{"compound": "RbHgTlCl6", "space_group": "P312", "system": "cell parameters taken from CsHgTlCl6", "method": "r²SCAN", "bulk modulus B [GPa]": 10}